Relaxed structures from a DFT study of these cases:
- a regular Si-Si bond with added 2 H near the interface of SiO2 on Si0.5Ge0.5(001) strained to Si
- a regular Si-Si bond near the interface of SiO2 on Si0.5Ge0.5(001) strained to Si

They can include metastable forms and reference structures, such as a clean host or a free molecule. Learned potentials proposed many of the starting structures, and made any amorphous part.

A periodic cell (Ge44H8O69Si89, charge +1, net moment 1 μB), relaxed in r2SCAN:
210
Lattice="10.8886 0 0 0 10.8886 0 0.5626 0.159 30.5215" pbc="T T T"
O 2.857 8.136 0.119
O 8.371 2.652 0.227
Si 4.387 4.11 0.618
Si 1.685 7.062 0.566
Si 3.916 9.3 0.626
Si 1.316 1.206 0.685
Si 7.28 1.523 0.738
Si 7.496 7.327 0.741
Si 9.133 9.077 0.735
Si 9.442 3.765 0.812
Si 2.799 5.376 1.844
Ge 0.141 8.215 1.944
Ge 5.621 8.214 1.919
Ge 5.726 2.778 2.029
Si 8.314 5.477 1.973
Si 2.806 10.859 1.997
Ge 0.111 2.62 2.139
Si 8.285 10.807 2.093
Ge 4.228 1.369 3.334
Ge 4.21 6.748 3.278
Si 1.538 4.067 3.364
Si 7.028 4.143 3.448
Ge 9.72 6.773 3.4
Si 1.491 9.535 3.417
Ge 9.632 1.253 3.529
Si 6.886 9.539 3.454
Si 2.906 2.76 4.749
Si 2.893 8.165 4.718
Si 8.341 2.757 4.826
Ge 0.187 5.386 4.818
Ge 5.571 5.428 4.802
Si 8.322 8.184 4.758
Ge 5.55 10.888 4.841
Ge 0.161 10.808 4.908
Ge 1.581 1.385 6.189
Ge 6.986 1.384 6.213
Si 4.211 4.074 6.2
Si 9.689 4.062 6.226
Ge 1.587 6.804 6.181
Ge 6.996 6.819 6.186
Si 4.18 9.503 6.188
Si 9.629 9.477 6.236
Ge 0.205 2.754 7.627
Ge 5.611 2.771 7.614
Si 2.895 5.417 7.604
Si 8.332 5.414 7.58
Ge 0.174 8.168 7.6
Ge 5.614 8.216 7.598
Si 2.877 10.862 7.589
Si 8.32 10.862 7.607
Ge 9.686 1.349 9.005
Ge 4.228 1.355 8.988
Si 1.581 4.093 9.034
Si 7.015 4.096 9.003
Ge 4.237 6.805 9.006
Ge 9.678 6.774 8.998
Si 1.542 9.538 8.986
Si 6.993 9.545 9.022
Si 2.936 2.751 10.41
Si 8.363 2.764 10.39
Ge 5.646 5.428 10.413
Ge 11.072 5.415 10.429
Si 2.894 8.227 10.374
Si 8.347 8.181 10.377
Ge 11.067 10.846 10.424
Ge 5.618 10.896 10.421
Ge 1.608 1.351 11.802
Ge 7.028 1.404 11.815
Si 4.279 4.088 11.815
Si 9.684 4.081 11.821
Ge 1.577 6.849 11.796
Ge 7.038 6.817 11.827
Si 9.659 9.5 11.794
Si 4.221 9.554 11.789
Ge 11.098 2.738 13.172
Si 8.373 5.426 13.244
Si 2.959 5.472 13.155
Ge 5.613 8.234 13.166
Ge 11.031 8.189 13.223
Si 8.322 10.832 13.173
Si 2.933 10.869 13.245
Ge 5.686 2.814 13.269
Ge 9.721 1.275 14.526
Si 1.617 4.128 14.481
Ge 4.312 1.378 14.644
Ge 4.294 6.844 14.603
Si 1.564 9.496 14.595
Si 6.965 9.542 14.606
Si 7.067 4.157 14.719
Ge 9.68 6.799 14.702
Si 3.041 2.939 15.841
Si 11.088 10.808 15.93
Si 8.474 2.707 15.954
Ge 0.299 5.395 15.983
Si 2.871 8.16 15.999
Si 8.221 8.181 16.04
Ge 5.747 5.614 16.116
Ge 5.662 10.864 16.118
O 1.104 0.881 16.922
Si 10.179 3.681 17.241
Si 9.54 9.628 17.243
Si 7.305 1.232 17.331
Si 4.115 4.414 17.279
Si 1.843 6.528 17.363
Si 4.038 9.63 17.373
Ge 6.892 7.129 17.754
O 3 5.475 17.869
O 8.556 10.979 17.942
Si 0.734 2.019 18.019
H 3.129 10.614 18.017
H 9.209 0.597 18.526
O 4.947 3.763 18.52
H 9.663 4.165 18.532
O 10.034 8.892 18.617
O 6.863 1.953 18.722
O 2.143 2.387 18.721
O 1.09 7.09 18.698
Si 5.352 8.543 18.915
O 10.603 1.248 19.103
Si 6.262 3.335 19.347
O 7.452 4.442 19.394
O 9.537 6.373 19.445
Si 10.621 7.584 19.41
H 2.308 2.635 19.638
Si 7.951 5.99 19.636
O 5.989 9.772 19.831
O 4.693 7.49 19.997
Si 10.646 1.204 20.739
O 5.729 3.055 20.829
O 11.001 8.079 20.896
O 9.088 1.129 21.179
O 0.524 2.528 21.222
O 7.687 6.29 21.221
O 0.507 10.735 21.203
O 4.577 0.731 21.257
Si 5.543 10.327 21.301
O 3.111 2.87 21.429
Si 4.455 7.591 21.606
Si 4.607 2.289 21.698
O 2.939 7.134 21.915
Si 10.82 9.36 21.861
O 1.465 4.862 21.97
O 4.736 9.132 22.041
Si 1.67 3.251 22.117
O 9.223 9.569 22.097
O 6.877 10.772 22.085
Si 8.451 10.982 22.272
O 5.449 6.631 22.431
Si 6.944 6.064 22.655
Si 2.246 5.997 22.831
O 6.905 4.495 23.074
O 5.078 2.515 23.226
O 0.706 9.124 23.244
O 1.51 2.672 23.602
O 3.413 5.187 23.602
O 8.757 0.718 23.711
O 1.286 6.667 23.932
O 7.626 6.898 23.862
Si 6.131 3.447 24.051
H 1.93 3.107 24.356
Si 0.591 8.037 24.439
O 9.938 7.722 24.704
O 7.155 2.485 24.838
Si 8.02 1.139 25.08
O 5.297 4.307 25.138
Si 3.87 5.055 25.142
Si 8.517 7.178 25.19
O 7.061 10.787 25.505
O 2.702 4.122 25.782
O 3.985 6.508 25.822
O 1.274 8.609 25.762
O 8.707 5.784 26.007
O 9.211 1.437 26.123
O 7.883 8.325 26.15
O 5.359 8.78 26.221
H 2.804 10.544 26.322
Si 6.802 9.495 26.456
O 0.722 2.641 26.68
Si 4.467 7.607 26.916
Si 2.089 9.408 26.912
Si 2.008 3.519 27.117
Si 10.115 2.226 27.199
O 9.35 3.621 27.528
Si 8.96 5.198 27.499
O 3.161 8.339 27.535
O 3.115 2.596 27.843
O 5.29 4.132 27.904
O 5.345 6.806 28.022
O 1.056 9.962 28.026
O 6.874 10.085 27.967
O 1.614 4.767 28.052
O 5.393 1.432 28.224
O 10.181 6.048 28.177
O 7.585 5.383 28.318
O 10.329 1.188 28.429
Si 4.575 2.798 28.509
Si 6 5.435 28.588
Si 6.145 0.212 28.999
Si 0.581 5.532 29.031
Si 11.005 10.747 29.082
O 9.899 9.717 29.677
O 1.41 6.713 29.759
H 7.76 7.259 29.832
O 5.056 10.236 29.828
O 7.245 0.9 29.955
O 4.438 3.097 30.098
O 10.909 4.459 30.09
H 2.441 2.243 30.185
O 5.749 5.361 30.192
O 0.956 0.279 30.394

A periodic cell (Ge44H8O69Si89), relaxed in r2SCAN:
210
Lattice="10.8886 0 0 0 10.8886 0 0.5626 0.159 30.5215" pbc="T T T"
O 2.873 8.134 0.138
O 8.39 2.645 0.247
Si 4.398 4.119 0.632
Si 1.701 7.057 0.588
Si 3.941 9.295 0.639
Si 1.334 1.21 0.712
Si 9.147 9.081 0.745
Si 7.292 1.523 0.762
Si 9.462 3.759 0.83
Si 7.508 7.328 0.757
Si 2.808 5.371 1.873
Ge 5.632 8.206 1.947
Ge 5.729 2.778 2.047
Si 8.326 5.474 1.987
Ge 0.147 8.207 1.961
Si 2.825 10.856 2.013
Si 8.288 10.8 2.115
Ge 0.119 2.611 2.172
Ge 4.217 6.741 3.309
Ge 4.232 1.368 3.365
Si 1.544 4.06 3.401
Ge 9.723 6.768 3.426
Si 1.499 9.53 3.43
Si 7.034 4.14 3.466
Si 6.892 9.532 3.487
Ge 9.632 1.244 3.556
Si 2.889 8.157 4.742
Si 2.903 2.746 4.795
Ge 5.573 5.414 4.831
Si 8.322 8.171 4.796
Si 8.335 2.747 4.851
Ge 0.182 5.378 4.854
Ge 0.16 10.79 4.928
Ge 5.547 10.88 4.875
Ge 1.563 1.362 6.227
Ge 6.98 1.38 6.247
Si 4.214 4.067 6.241
Ge 1.582 6.801 6.214
Ge 6.989 6.805 6.225
Si 4.168 9.492 6.221
Si 9.676 4.047 6.26
Si 9.633 9.463 6.272
Si 2.887 5.412 7.638
Si 8.316 5.391 7.624
Ge 5.592 8.195 7.634
Si 2.855 10.836 7.632
Si 8.313 10.849 7.633
Ge 0.176 2.726 7.668
Ge 5.607 2.759 7.664
Ge 0.171 8.154 7.652
Ge 4.199 1.343 9.017
Si 1.567 4.073 9.049
Ge 9.669 6.746 9.036
Si 6.975 9.534 9.038
Ge 9.651 1.325 9.064
Si 7.004 4.083 9.073
Ge 4.216 6.797 9.064
Si 1.534 9.513 9.063
Si 2.91 2.745 10.441
Si 8.32 8.159 10.388
Ge 5.584 10.875 10.434
Si 8.332 2.733 10.476
Ge 5.612 5.409 10.479
Ge 11.057 5.365 10.46
Si 2.882 8.199 10.474
Ge 11.043 10.832 10.487
Ge 1.583 1.369 11.845
Si 9.613 9.462 11.82
Ge 6.922 1.395 11.874
Si 9.695 4.036 11.889
Si 4.234 4.064 11.884
Ge 1.555 6.765 11.858
Ge 7.017 6.814 11.86
Si 4.221 9.57 11.863
Si 8.343 5.388 13.244
Ge 10.975 8.103 13.221
Ge 5.63 8.248 13.232
Si 8.232 10.799 13.162
Ge 11.111 2.717 13.301
Si 2.926 5.405 13.282
Si 2.919 10.923 13.289
Ge 5.578 2.786 13.389
Ge 9.636 1.204 14.497
Si 1.516 9.486 14.48
Ge 4.3 6.839 14.641
Si 1.635 4.066 14.722
Si 7.055 4.133 14.742
Ge 9.609 6.74 14.722
Si 6.969 9.549 14.704
Ge 4.193 1.406 14.866
Si 10.916 10.606 15.821
Si 2.816 8.218 15.905
Si 8.398 2.603 15.952
Ge 11.088 5.381 16.081
Ge 5.832 5.665 16.144
Si 8.339 8.237 16.086
Ge 5.656 10.885 16.202
Si 3.091 3.016 16.341
O 1.024 0.793 16.619
Si 10.041 3.607 17.275
Si 1.738 6.692 17.302
Si 3.98 9.614 17.349
Si 9.401 9.794 17.358
Si 7.04 1.489 17.481
Si 4.194 4.74 17.491
Si 0.785 1.994 17.644
Ge 6.949 7.217 17.735
O 2.283 2.577 17.784
O 2.962 5.755 17.802
O 6.118 2.728 18.046
H 3.066 10.57 18.039
H 8.274 0.259 18.726
H 9.635 3.942 18.656
O 1.112 7.285 18.681
O 10.14 9.126 18.777
H 11.026 10.961 18.807
O 7.708 1.04 18.908
Si 5.328 8.542 18.873
O 4.815 4.598 19.011
O 11.233 1.001 19.079
Si 6.137 3.719 19.323
O 7.514 4.586 19.448
O 9.599 6.522 19.449
Si 10.676 7.745 19.456
Si 8.014 6.137 19.652
O 5.975 9.791 19.745
O 4.719 7.533 20.027
O 5.925 2.974 20.726
Si 10.995 1.207 20.767
O 0.819 2.607 20.982
O 11.127 8.126 20.973
O 9.433 1.195 21.13
Si 5.694 10.361 21.233
O 4.684 0.731 21.294
O 7.797 6.42 21.262
O 0.791 10.755 21.337
O 3.363 2.977 21.447
Si 4.579 7.649 21.636
Si 4.805 2.301 21.663
O 1.652 4.971 21.823
O 7.093 10.86 21.858
Si 1.885 3.364 21.961
O 3.051 7.293 22.035
Si 10.996 9.396 21.954
O 5.005 9.154 22.081
Si 8.633 0.216 22.179
O 9.414 9.688 22.154
O 5.517 6.6 22.426
Si 7.037 6.119 22.667
Si 2.345 6.063 22.804
O 7.057 4.547 23.094
O 5.312 2.518 23.186
O 1.535 2.781 23.425
O 0.824 9.13 23.363
O 8.777 0.898 23.62
O 3.47 5.21 23.595
O 1.316 6.624 23.91
O 7.648 6.965 23.908
Si 6.266 3.498 24.057
H 1.944 3.154 24.214
Si 0.657 7.98 24.488
O 9.996 7.689 24.722
O 7.25 2.564 24.935
Si 8.097 1.19 25.048
O 5.37 4.345 25.108
Si 3.939 5.082 25.127
Si 8.562 7.197 25.223
O 7.165 10.805 25.456
O 2.779 4.152 25.786
O 4.053 6.536 25.812
O 1.322 8.467 25.858
O 8.713 5.797 26.039
O 9.317 1.409 26.081
O 7.977 8.367 26.188
O 5.448 8.797 26.198
H 2.777 10.499 26.276
Si 6.88 9.537 26.437
O 0.783 2.654 26.639
Si 4.561 7.625 26.904
Si 2.134 9.36 26.939
Si 2.06 3.536 27.098
Si 10.188 2.217 27.17
O 9.403 3.601 27.502
Si 8.994 5.176 27.511
O 3.274 8.363 27.558
O 3.144 2.599 27.839
O 5.315 4.136 27.908
O 6.915 10.139 27.944
O 5.444 6.81 27.998
O 1.642 4.762 28.053
O 1.116 9.924 28.064
O 5.406 1.436 28.247
O 10.212 6.029 28.191
O 10.409 1.18 28.4
O 7.631 5.324 28.36
Si 4.595 2.807 28.519
Si 6.043 5.427 28.598
Si 6.172 0.217 29.009
Si 0.612 5.515 29.045
Si 11.052 10.739 29.09
O 9.926 9.731 29.687
O 1.44 6.699 29.771
H 7.761 7.265 29.848
O 5.102 10.21 29.832
O 7.266 0.904 29.971
O 4.447 3.112 30.103
O 10.937 4.443 30.104
H 2.455 2.259 30.218
O 5.753 5.371 30.197
O 0.988 0.283 30.405

A periodic cell (Ge44H8O69Si89, charge +2), relaxed in r2SCAN:
210
Lattice="10.8886 0 0 0 10.8886 0 0.5626 0.159 30.5215" pbc="T T T"
O 2.85 8.137 0.122
O 8.365 2.651 0.232
Si 4.378 4.111 0.61
Si 1.678 7.062 0.558
Si 3.914 9.3 0.615
Si 1.306 1.205 0.676
Si 7.272 1.522 0.732
Si 7.486 7.324 0.734
Si 9.123 9.075 0.726
Si 9.439 3.764 0.808
Si 2.791 5.376 1.844
Ge 0.131 8.214 1.941
Ge 5.613 8.211 1.917
Ge 5.715 2.778 2.026
Si 8.307 5.477 1.97
Si 2.801 10.861 1.989
Ge 0.108 2.618 2.14
Si 8.277 10.804 2.091
Ge 4.217 1.369 3.331
Ge 4.202 6.746 3.273
Si 1.53 4.067 3.362
Si 7.02 4.142 3.442
Ge 9.711 6.773 3.397
Si 1.486 9.536 3.406
Ge 9.625 1.252 3.523
Si 6.878 9.537 3.451
Si 2.885 8.164 4.715
Si 2.895 2.759 4.753
Si 8.333 2.756 4.826
Ge 0.178 5.386 4.818
Ge 5.562 5.427 4.8
Si 8.313 8.183 4.76
Ge 5.539 10.887 4.838
Ge 0.153 10.804 4.904
Ge 1.565 1.381 6.191
Ge 6.976 1.382 6.208
Si 4.203 4.074 6.197
Si 9.678 4.064 6.224
Ge 1.578 6.804 6.177
Ge 6.986 6.817 6.186
Si 4.17 9.502 6.184
Si 9.623 9.475 6.234
Ge 0.184 2.754 7.636
Ge 5.604 2.77 7.613
Si 2.885 5.415 7.601
Si 8.322 5.415 7.583
Ge 0.166 8.164 7.602
Ge 5.6 8.215 7.599
Si 2.866 10.86 7.587
Si 8.31 10.862 7.605
Ge 9.668 1.344 9.014
Ge 4.219 1.352 8.982
Si 1.573 4.091 9.032
Si 7.008 4.092 9.004
Ge 4.227 6.798 9.005
Ge 9.672 6.769 9.001
Si 1.539 9.53 8.988
Si 6.988 9.54 9.018
Si 2.928 2.746 10.404
Si 8.344 2.765 10.408
Ge 5.641 5.427 10.415
Ge 11.065 5.411 10.434
Si 2.89 8.217 10.377
Si 8.34 8.178 10.378
Ge 11.056 10.838 10.423
Ge 5.607 10.892 10.415
Ge 1.599 1.348 11.793
Ge 6.999 1.396 11.824
Si 4.262 4.088 11.81
Si 9.675 4.082 11.828
Ge 1.561 6.85 11.809
Ge 7.034 6.815 11.829
Si 4.221 9.543 11.786
Si 9.643 9.502 11.795
Ge 11.084 2.721 13.168
Si 2.963 5.479 13.157
Ge 5.616 8.234 13.173
Ge 11.015 8.198 13.232
Si 8.304 10.832 13.178
Si 2.915 10.852 13.226
Ge 5.66 2.837 13.289
Si 8.37 5.43 13.25
Ge 9.706 1.27 14.527
Si 1.597 4.116 14.48
Ge 4.323 1.308 14.645
Ge 4.295 6.845 14.607
Si 1.559 9.498 14.605
Si 6.977 9.528 14.62
Si 7.068 4.157 14.726
Ge 9.686 6.793 14.711
Si 3.139 2.975 15.763
Si 11.118 10.859 15.933
Si 8.465 2.702 15.956
Ge 0.301 5.386 16.004
Si 2.866 8.155 16
Ge 5.767 5.63 16.113
Si 8.258 8.191 16.058
Ge 5.675 10.835 16.145
O 1.157 1.038 16.811
Si 7.305 1.232 17.343
Si 10.141 3.694 17.26
Si 4.134 4.428 17.31
Si 9.586 9.656 17.269
Si 1.844 6.531 17.377
Si 4.024 9.62 17.381
Ge 6.905 7.149 17.772
O 3.01 5.478 17.872
Si 0.734 2.065 18.009
H 3.105 10.619 17.992
O 8.557 10.981 17.96
O 4.959 3.764 18.535
H 9.622 4.194 18.541
H 9.176 0.588 18.57
O 2.159 2.532 18.621
O 10.064 8.908 18.637
O 6.875 1.962 18.728
O 1.098 7.089 18.71
Si 5.343 8.548 18.928
O 10.71 1.192 19.084
Si 6.281 3.341 19.366
O 7.458 4.457 19.396
Si 10.636 7.592 19.435
H 2.375 2.71 19.547
O 9.541 6.39 19.45
Si 7.959 6.001 19.66
O 5.984 9.785 19.82
O 4.693 7.491 20.004
Si 10.704 1.183 20.729
O 5.755 3.053 20.843
O 11.018 8.077 20.919
O 9.134 1.11 21.127
O 0.561 2.527 21.182
O 7.698 6.293 21.239
O 0.556 10.724 21.226
O 4.589 0.734 21.262
Si 5.56 10.333 21.302
O 3.137 2.882 21.39
Si 4.462 7.593 21.619
Si 4.62 2.292 21.705
O 1.484 4.867 21.949
O 2.943 7.149 21.926
Si 10.849 9.359 21.892
O 4.766 9.133 22.044
Si 1.698 3.257 22.09
O 9.254 9.583 22.115
O 6.908 10.784 22.051
Si 8.48 11 22.252
O 5.452 6.62 22.427
Si 6.945 6.06 22.672
Si 2.252 5.998 22.831
O 6.912 4.489 23.081
O 5.076 2.521 23.233
O 0.729 9.117 23.274
O 1.542 2.662 23.567
O 3.419 5.186 23.599
O 8.762 0.778 23.675
O 1.284 6.65 23.933
O 7.612 6.9 23.878
Si 6.131 3.448 24.064
H 1.945 3.096 24.331
Si 0.592 8.015 24.456
O 9.934 7.706 24.693
O 7.145 2.483 24.857
Si 8.028 1.144 25.066
O 5.299 4.317 25.143
Si 3.869 5.06 25.143
Si 8.517 7.17 25.2
O 7.091 10.768 25.471
O 2.701 4.123 25.777
O 3.98 6.514 25.82
O 1.261 8.565 25.795
O 8.704 5.774 26.01
O 9.22 1.429 26.11
O 7.897 8.318 26.166
O 5.372 8.778 26.207
H 2.776 10.532 26.292
Si 6.814 9.495 26.443
O 0.72 2.639 26.669
Si 4.476 7.613 26.909
Si 2.087 9.397 26.915
Si 2.004 3.518 27.108
Si 10.117 2.22 27.191
O 9.348 3.61 27.529
Si 8.955 5.186 27.501
O 3.18 8.351 27.539
O 3.107 2.594 27.839
O 5.28 4.133 27.905
O 6.876 10.101 27.949
O 1.609 4.764 28.048
O 5.353 6.808 28.015
O 1.066 9.957 28.039
O 5.386 1.435 28.225
O 10.173 6.04 28.183
O 7.582 5.37 28.326
O 10.331 1.184 28.423
Si 4.565 2.799 28.506
Si 5.997 5.434 28.584
Si 6.143 0.213 28.988
Si 0.578 5.527 29.026
Si 11.002 10.743 29.079
O 9.892 9.713 29.672
O 1.406 6.711 29.755
H 7.746 7.254 29.827
O 5.063 10.228 29.82
O 7.241 0.898 29.953
O 4.424 3.096 30.097
O 10.914 4.458 30.095
H 2.424 2.24 30.171
O 5.738 5.364 30.191
O 0.936 0.275 30.405

A periodic cell (Ge44H8O69Si89), relaxed in r2SCAN:
210
Lattice="10.8886 0 0 0 10.8886 0 0.5626 0.159 30.5215" pbc="T T T"
O 2.85 8.133 0.126
O 8.356 2.652 0.227
Si 4.392 4.096 0.623
Si 1.682 7.053 0.571
Si 3.903 9.297 0.645
Si 1.322 1.192 0.689
Si 7.275 1.517 0.747
Si 7.494 7.328 0.741
Si 9.133 9.078 0.739
Si 9.434 3.762 0.808
Si 2.801 5.369 1.843
Ge 0.138 8.209 1.948
Ge 5.618 8.213 1.921
Ge 5.722 2.769 2.042
Si 8.311 5.476 1.972
Si 2.801 10.855 2.019
Ge 0.105 2.611 2.131
Si 8.285 10.805 2.099
Ge 4.224 1.366 3.349
Ge 4.207 6.746 3.28
Si 1.533 4.061 3.358
Ge 9.714 6.77 3.403
Si 1.481 9.531 3.427
Ge 9.63 1.255 3.534
Si 7.025 4.144 3.451
Si 6.882 9.538 3.458
Si 2.889 8.163 4.723
Si 2.899 2.761 4.753
Si 8.338 2.759 4.831
Ge 0.187 5.384 4.816
Ge 5.568 5.429 4.806
Si 8.318 8.184 4.761
Ge 5.55 10.886 4.849
Ge 0.155 10.809 4.916
Ge 1.576 1.388 6.195
Ge 6.982 1.386 6.218
Si 4.206 4.077 6.202
Si 9.688 4.065 6.228
Ge 1.582 6.804 6.183
Ge 6.992 6.822 6.191
Si 4.177 9.503 6.193
Si 9.621 9.478 6.24
Ge 0.197 2.755 7.634
Ge 5.607 2.775 7.617
Si 2.891 5.419 7.606
Si 8.333 5.418 7.582
Ge 0.17 8.172 7.601
Ge 5.611 8.22 7.604
Si 2.879 10.87 7.592
Si 8.313 10.864 7.613
Ge 4.23 1.361 8.996
Ge 9.674 1.352 9.011
Si 1.58 4.094 9.035
Si 7.016 4.1 9.003
Ge 4.232 6.81 9.006
Ge 9.675 6.78 9.002
Si 1.535 9.55 8.982
Si 6.987 9.55 9.032
Si 2.934 2.757 10.417
Si 8.351 2.764 10.4
Ge 5.65 5.436 10.407
Ge 11.068 5.415 10.427
Si 2.889 8.241 10.365
Si 8.346 8.188 10.384
Ge 5.619 10.908 10.436
Ge 11.062 10.856 10.426
Ge 1.596 1.364 11.805
Ge 7.026 1.41 11.848
Si 4.291 4.096 11.811
Si 9.681 4.078 11.82
Ge 7.035 6.822 11.829
Ge 1.572 6.863 11.776
Si 9.655 9.513 11.8
Si 4.206 9.568 11.79
Si 2.977 5.511 13.121
Ge 11.102 2.758 13.186
Si 8.366 5.417 13.239
Ge 11.025 8.185 13.21
Ge 5.619 8.262 13.152
Si 8.344 10.849 13.205
Ge 5.672 2.82 13.295
Si 2.905 10.875 13.25
Si 1.628 4.199 14.442
Ge 9.753 1.291 14.571
Ge 4.304 6.873 14.588
Si 1.533 9.497 14.595
Si 6.95 9.56 14.612
Ge 4.263 1.395 14.652
Si 7.089 4.145 14.739
Ge 9.662 6.803 14.679
Si 2.954 2.947 15.869
Si 8.489 2.7 16.008
Ge 11.16 5.41 15.963
Si 2.875 8.18 15.987
Si 8.212 8.168 16.014
Si 11.048 10.742 15.991
Ge 5.753 5.627 16.088
Ge 5.647 10.914 16.105
O 1.103 0.643 17.076
Si 10.303 3.596 17.208
Si 4.125 4.44 17.241
Si 1.837 6.543 17.325
Si 9.417 9.656 17.267
Si 7.343 1.161 17.363
Si 1.353 2.229 17.378
Si 4.066 9.632 17.364
Ge 6.905 7.103 17.73
O 3.005 5.5 17.833
O 8.429 10.879 17.857
H 3.174 10.591 18.064
O 4.988 3.787 18.46
H 9.959 4.052 18.568
O 9.963 8.869 18.605
O 6.835 1.905 18.731
O 1.084 7.116 18.656
H 9.599 0.888 18.788
O 2.146 2.459 18.784
Si 5.386 8.53 18.898
O 10.345 1.392 19.159
Si 6.272 3.314 19.311
O 7.501 4.389 19.35
O 9.557 6.331 19.417
Si 10.602 7.58 19.366
H 1.632 2.536 19.596
Si 7.974 5.941 19.593
O 6.019 9.748 19.835
O 4.714 7.48 19.983
Si 10.558 1.245 20.748
O 5.713 3.098 20.8
O 10.991 8.072 20.857
O 0.584 2.519 21.143
O 0.441 10.752 21.138
O 4.61 0.738 21.224
O 7.69 6.252 21.179
Si 5.556 10.321 21.29
O 9.081 1.218 21.419
O 3.147 2.874 21.574
Si 4.47 7.589 21.586
Si 4.64 2.289 21.691
Si 10.796 9.367 21.796
O 2.958 7.121 21.899
O 1.464 4.86 21.967
O 4.725 9.134 22.024
Si 1.667 3.245 22.114
O 9.199 9.549 22.057
O 6.865 10.749 22.127
O 5.472 6.643 22.427
Si 8.437 10.946 22.354
Si 6.967 6.066 22.625
Si 2.25 5.996 22.815
O 6.933 4.508 23.085
O 5.184 2.459 23.209
O 0.688 9.14 23.185
O 1.36 2.691 23.594
O 3.411 5.188 23.604
O 7.672 6.911 23.82
O 8.733 0.517 23.858
O 1.294 6.692 23.909
Si 6.176 3.433 24.041
H 1.808 3.083 24.352
Si 0.602 8.072 24.393
O 9.961 7.757 24.729
O 7.227 2.499 24.837
O 5.299 4.265 25.124
Si 3.878 5.024 25.132
Si 7.996 1.111 25.151
Si 8.527 7.207 25.165
O 6.952 10.846 25.622
O 1.316 8.673 25.693
O 2.706 4.099 25.781
O 3.997 6.466 25.838
O 8.706 5.819 26.002
O 7.862 8.357 26.108
O 9.186 1.407 26.201
O 5.33 8.759 26.256
H 2.858 10.55 26.389
Si 6.764 9.49 26.491
O 0.721 2.628 26.686
Si 4.442 7.575 26.933
Si 2.094 9.41 26.903
Si 2.011 3.507 27.115
Si 10.116 2.229 27.225
O 9.36 3.639 27.518
Si 8.963 5.216 27.485
O 3.12 8.297 27.533
O 3.118 2.588 27.85
O 5.305 4.113 27.908
O 1.611 4.757 28.049
O 1.028 9.955 27.997
O 6.855 10.023 28.026
O 5.319 6.788 28.052
O 5.397 1.414 28.225
O 10.186 6.059 28.172
O 7.586 5.394 28.306
O 10.355 1.216 28.474
Si 4.582 2.782 28.511
Si 6.003 5.421 28.593
Si 6.135 0.195 29.019
Si 0.579 5.527 29.026
Si 11.016 10.745 29.083
O 9.902 9.726 29.682
O 1.41 6.702 29.762
H 7.757 7.261 29.832
O 5.024 10.255 29.853
O 7.238 0.889 29.967
O 4.446 3.083 30.099
O 10.895 4.455 30.08
H 2.447 2.235 30.194
O 5.769 5.336 30.2
O 0.999 0.243 30.384
